Task: estimate the DFT-PBEsol result for Ca4MgTe4S in Immm.
Answer: average volume per atom 28.5 Å³ per atom

Task: estimate the r²SCAN+rVV10 result for manganese on the cadmium site (site 2 of 4) in Cd4Mg2S5Se in Cm (1 in 12) (remark: doubtful: it includes the strain energy of another functional's geometry).
Answer: ΔE_sub -0.54 eV

Q: What does DFT-PBEsol give for sodium on the vanadium site in layered perovskite VSr2O4 (1 in 5)?
A: The DOS within ~0.4 eV of E_F is 0.258 states/eV per atom, the M_tot per cell is 0.000 μ_B and the largest local magnetic moment (spin contribution) is 0.000 μ_B.

Task: estimate the vdW-DF3-opt2 result for a sheet of Sn2PtSe6 in R-3 (2 layers).
Answer: calculated direct band gap 1.203 eV

Q: What does rVV10 give for Co2NiPtB4 in Cm?
A: The calculated VBM–CBM gap is 0.00 eV.

Q: What does DFT-HSE06 give for potassium palladium telluride (K2PdTe2) in Cmc2_1?
A: The heat of formation is -0.96 eV per atom.

Q: What does AM05 give for molybdenum on the zirconium site in Zr3Au2Al intermetallic in Fd-3m (1 in 12) (remark: doubtful: it includes the strain energy of another functional's geometry)?
A: The ΔE_sub is 1.43 eV.

Task: estimate the DFT (LDA) result for titanium cobalt iridium germanide (Ti2CoIrGe2) in Pmc2_1 (remark: doubtful: it includes the strain energy of another functional's geometry).
Answer: E_mix (ref. TiIrGe and TiCoGe, both Pnma) 4.536 meV atom⁻¹

Q: What does r²SCAN+D3(BJ)-ATM give for a (1 1 1) slab of palladium phosphide (Pd2P) in Fm-3m (16.3 Å film)?
A: The DOS within ~0.2 eV of E_F is 0.573 states/eV per atom.

Task: estimate the DFT-PBEsol result for VTaNbC3 in I4mm.
Answer: heat of formation -0.57 eV per atom

Task: estimate the DFT-PBEsol result for Sc5SiTe4 in I4/m.
Answer: lowest zone-centre optic mode frequency (negative when imaginary) 60.64 cm^-1

Task: estimate the rVV10 result for an isolated sheet of Bi2SSeI2 in Pm (2 layers) (remark: doubtful).
Answer: electron affinity (EA) 4.72 eV

Task: estimate the optB86b-vdW result for cadmium on the lithium site in lithium nickel phosphide (LiNi2P2) in I4/mmm (1 in 5).
Answer: DOS within ~0.4 eV of E_F 0.498 states/eV per atom

Task: estimate the DFT-HSE06 result for calcium iron carbide (CaFeC) in P4/nmm.
Answer: DOS within ~0.2 eV of E_F 0.283 states/eV per atom

Task: estimate the DFT-HSE06 result for monoclinic indium vanadate in C2/m.
Answer: heat of formation -2.11 eV per atom

Q: What does BEEF-vdW give for a slab model of the (11-20) surface of SrCaRhGa intermetallic (about 11 Å thick (on the ordered crystal's own axes))?
A: The DOS within ~0.2 eV of E_F is 0.670 states/eV per atom.

Q: What does AM05 give for a (100) film of LaZnGa3 (about 9 Å thick, with In for the outermost Ga)?
A: The electron work function is 3.72 eV.

Q: What does DFT-PBEsol give for Fe2AgAl3 in P4/mmm?
A: The DOS within ~0.2 eV of E_F is 0.774 states/eV per atom, the degree of spin polarisation around E_F is -50.53 %, the Voigt–Reuss–Hill shear modulus is 73.65 GPa, the aggregate Young's modulus Y (VRH) is 189.8 GPa, the elastic modulus C11 is 252.5 GPa and the elastic modulus C12 is 118.7 GPa.

Q: What does BEEF-vdW give for copper on the cobalt site in full-Heusler AlFeCo2 (1 in 16) (remark: doubtful: it includes the strain energy of another functional's geometry)?
A: The ΔE_sub is 0.88 eV.

Task: estimate the DFT-HSE06 result for zirconium rhenium sulfide (ZrReS4) in C2/m.
Answer: DOS within ~0.4 eV of E_F 0.257 states/eV per atom

Task: estimate the MS2 result for an isolated sheet of CdI2-type hafnium disulfide (2 layers).
Answer: electron affinity (EA) 5.16 eV

Q: What does optPBE-vdW give for a neutral oxygen vacancy (site 2 of 4) in strontium calcium uranium oxide (SrCaU2O8) in P2/m (24-atom cell, from the pure elements) (remark: doubtful: it includes the strain energy of another functional's geometry)?
A: The E_f is 2.79 eV.

Task: estimate the DFT-PBEsol result for the (11-20) surface of Al4N2PAs in P3m1 (3.5 Å film).
Answer: ionisation energy 5.70 eV

Task: estimate the HISS result for a (0 1 0) slab of Cu2GeO3 in Cc (5.3 Å film).
Answer: electron affinity (EA) 4.06 eV